Computed values

compound  symmetry  functional  result
tetragonal perovskite HfSrO₃  -  an optimally tuned hybrid (PBE-based, with a spin-orbit correction)  theoretical lowest direct band gap minus fundamental band gap from the optimally tuned hybrid 0.00 eV
Sb₂AsTe  R3̄m  r2SCAN+rVV10  atomic volume 27.3 A^3/atom